Calculated properties

At the LC-ωPBE-D3(BJ)/SMD//B3LYP-D4 level, the aqueous cleavage of the Si-O bond of Si(OH)2-O in the ring Si(OH)2O(SiH2O)3 (a cluster model of SiO2) by OH⁻ with N(CH3)4⁺ (extra explicit H2O: 3, etchant: 1 mol/L, preassociated, mechanism: associative) (remark: this method missed its lab check; the change with temperature is unreliable) shows a common logarithm of the transition-state theory (TST) rate per bond per second with 1 molar pre-associated etchant at 80 °C of 4.4.
According to ωB97M-V/C-PCM//B3LYP-D4, F⁻-induced Zr–N scission under aqueous conditions in the ZrF$_{3}$-NHZr(OH)$_{3}$ cluster model of an oxidized zirconium nitride surface (extra explicit waters: 3, etchant: 1 M, path: new group binds to the metal first) (remark: this method missed its lab check; the change with temperature is unreliable; the metal has fewer neighbors than in many solids, so may react far more easily than its film; the metal may hold too few waters; ωB97M-V's barriers on metals are below measured ones; forms with a further bridge, which can be much lower, were left out) has a log₁₀(k$_{TST}$/s⁻¹) per bond (80 °C, [etchant] = 1 M) of -0.4.
According to LC-ωPBE-D3(BJ)/SMD//B3LYP-D4, aqueous HCl-assisted H$_{2}$O$_{2}$ oxidation of the Ge-H bond of GeH$_{2}$(SiH$_{3}$)-H, a cluster model for SiGe (microsolvated by 3 additional waters, 1 M etchant with its components preassociated, oxidation in a single step) (remark: this method missed its lab check; the change with temperature is unreliable; B3LYP-D4 and ωB97M-V disagree, so the saddle may be misplaced; ωB97M-V's barriers for Ge and SiGe are far above those from measured etch rates) has a common logarithm of the transition-state theory (TST) rate per bond per second with 1 molar pre-associated etchant at 80 °C of -10.5.
At the DLPNO-CCSD(T)/CBS//B3LYP-D4 plus ωB97M-V/SMD solvation level, the aqueous oxidation of the Si-Si bond of SiH(OH)2-SiH3 (a cluster model of silicon) by H2O2 with F⁻ (3 further explicit waters, etchant at 1 mol/L, its parts already together, multistep oxidation) (remark: this method missed its lab check; the change with temperature is unreliable) shows a common logarithm of the transition-state theory (TST) rate per bond per second with 1 molar pre-associated etchant at 80 °C of 2.7.
According to PBE0-D3(BJ)/SMD//B3LYP-D4, the water-induced splitting of the Si–N linkage of Si(OH)$_{3}$-NHSiH$_{3}$ (a molecular model of silicon nitride) in aqueous media (associative reaction in pure water with 4 more waters included explicitly) (remark: this method missed its lab check; the change with temperature is unreliable; ωB97M-V's Si-N barriers are far below those from measured etch rates) has a log10(k$_{Eyring}$/s⁻¹) per bond at 80 °C in pure water of -0.7 and a log10(k$_{Eyring}$/s⁻¹) per bond at 160 °C in pure water of -0.2.
According to PBE0-D3(BJ)/SMD//B3LYP-D4, Ge–O bond cleavage in GeH$_{2}$(SiH$_{3}$)-OH (a cluster model of SiGe) by HF in aqueous solution (3 added explicit waters, c(etchant) = 1 mol/L, along the associative path) (remark: this method missed its lab check) has a log₁₀(k$_{TST}$/s⁻¹) per bond (25 °C, [etchant] = 1 M) of 2.5.
At the PBE0-D3(BJ)/SMD//B3LYP-D4 level, the aqueous oxidation of the Si-H bond of Si(OSiH$_{3}$)$_{3}$-H (a cluster model of silicon's native oxide) by H$_{2}$SO$_{5}$ (stepwise oxidation mechanism, with 3 additional explicit waters, etchant as a preformed complex at 1 M) (remark: this method missed its lab check; the change with temperature is unreliable) shows a common logarithm of the transition-state theory (TST) rate per bond per second with 1 molar pre-associated etchant at 80 °C of -4.8 and a common logarithm of the transition-state theory (TST) rate per bond per second with 1 molar pre-associated etchant at 130 °C of -4.0.
At the PBE0-D3(BJ)/SMD//B3LYP-D4 level, aqueous HF$_{2}$⁻ attack on the Sn-O bond joining Sn(OH)$_{3}$ and OSn(OH)$_{2}$CH$_{3}$ in a tin-oxo resist cluster model (extra explicit waters: 3, etchant: 1 M, path: new group binds to the metal first) (remark: this method missed its lab check; the change with temperature is unreliable; the metal has fewer neighbors than in many solids, so may react far more easily than its film; the metal may hold too few waters; ωB97M-V's barriers on metals are below measured ones; forms with a further bridge, which can be much lower, were left out) shows a log₁₀(k$_{TST}$/s⁻¹) per bond (80 °C, [etchant] = 1 M) of 6.5.
At the r2SCAN-D4/SMD//B3LYP-D4 level, Si–O bond cleavage in the low-k organosilicate cluster model Si(CH$_{3}$)$_{2}$(OH)–OSiH$_{3}$ by HF with HCl in aqueous solution (extra explicit H2O: 3, etchant: 1 mol/L, preassociated, mechanism: associative) (remark: this method missed its lab check; the change with temperature is unreliable) shows a common logarithm of the transition-state theory (TST) rate per bond per second with 1 molar pre-associated etchant at 80 °C of 1.7.
At the PBE0-D3(BJ)/SMD//B3LYP-D4 level, aqueous-phase scission of the aluminum–phosphorus bond in AlCl2(H2O)-PH2 (a molecular model for AlP) by HBr (3 further explicit waters, etchant at 1 mol/L, its parts already together, a path on which the metal first binds the new group) (remark: this method missed its lab check; the change with temperature is unreliable; the metal has fewer neighbors than in many solids, so may react far more easily than its film; the metal may hold too few waters; ωB97M-V's barriers on metals are below measured ones) shows a common logarithm of the transition-state theory (TST) rate per bond per second with 1 molar pre-associated etchant at 80 °C of 6.4.
At the LC-ωPBE-D3(BJ)/SMD//B3LYP-D4 level, the aqueous cleavage of the Si-O bond of Si(C(CH3)3)(CH3)2-OSiH3 (a cluster model of a silylated oxide or low-k film) by HF (with 3 extra water molecules treated explicitly, 1 mol L⁻¹ etchant, direct pathway involving no adduct) (remark: this method missed its lab check; the change with temperature is unreliable) shows a log₁₀(k$_{TST}$/s⁻¹) per bond (80 °C, [etchant] = 1 M) of -7.1.